Within vdW-DF3-opt2, Ag2CaGeCl6 in No. 146 is found to have a mean electron effective mass of 1.20 electron masses.